DFT results

r²SCAN gives the (11-20) surface of RbMgIrCl6 (space group #149) (9.4 Å film) an electron affinity χ of 5.22 eV.
HSE gives a two-dimensional structure of AuPS2 (remark: doubtful) an electron affinity χ of 3.65 eV.